Simulation summary

We ran LDA on Mg4La5Y3 (I4/mmm) (remark: doubtful: it includes the strain energy of another functional's geometry) and found that its alloy formation enthalpy from the P4/mmm parent compounds MgLa2 and MgY2 is -4.150 meV/atom.